At the PBEsol level, In2MnSr (P4/nmm, no. 129) shows a formation enthalpy of 0.07 eV/atom.
According to LDA, Au2S4SnTl2 (Ibam, no. 72) (remark: doubtful: it includes the strain energy of another functional's geometry) has a formation enthalpy of -0.26 eV/atom.
According to SCAN, AlBi2In3P2 (R3m, no. 160) (remark: doubtful: it includes the strain energy of another functional's geometry) has a formation enthalpy of -0.11 eV/atom.
At the MACE-MPA-0 (machine-learned potential) level, FeRuSe4 (P2/m, no. 10) shows a formation enthalpy of -0.33 eV/atom.
According to rev-vdW-DF2, Bi2GeTe4 (I-4m2, no. 119) has a formation enthalpy of -0.07 eV/atom. Experimentally, Bi2GeTe4 (R-3m) has a formation enthalpy of -114 kJ/mol.
At the RPBE level, FeNiO6Sc2 (R3, no. 146) (remark: doubtful: it includes the strain energy of another functional's geometry) shows a formation enthalpy of -2.17 eV/atom.
At the AM05 level, nickel monoboride (Pnma, no. 62) (remark: doubtful: it includes the strain energy of another functional's geometry) shows a formation enthalpy of -0.30 eV/atom. Measurements on NiB (orthorhombic, Cmcm) find a formation enthalpy of -46.4 kJ/mol (298 K).
At the PBEsol level, GeN8Si2Sn3 (Pm, no. 6) (remark: doubtful) shows a formation enthalpy of -0.28 eV/atom.
At the r²SCAN+rVV10 level, AlTaO4 (I41md) (remark: doubtful: it includes the strain energy of another functional's geometry) shows a formation enthalpy of -3.26 eV/atom.
According to SevenNet-0 (machine-learned potential), Cd4SSeTe2 (Pm, no. 6) has a formation enthalpy of -0.54 eV/atom.
At the rev-vdW-DF2 level, NbTaTe4 (P-6m2, no. 187) shows a formation enthalpy of -0.37 eV/atom.
According to PBE, BiO10Sb2Ta (Amm2, no. 38) (remark: doubtful: it includes the strain energy of another functional's geometry) has a formation enthalpy of -1.17 eV/atom.
At the LDA level, Pd2Ni2GeSi3 (Pm) (remark: doubtful: it includes the strain energy of another functional's geometry) shows a formation enthalpy of -0.53 eV/atom.
At the PBEsol level, CoGeIrSi (Pmn21, no. 31) shows a formation enthalpy of -0.47 eV/atom.
According to LDA, Na6SbBi (P-6m2) (remark: doubtful: it includes the strain energy of another functional's geometry) has a formation enthalpy of -0.44 eV/atom.
According to SevenNet-0 (machine-learned potential), AlC2N (P2221, no. 17) has a formation enthalpy of 0.33 eV/atom.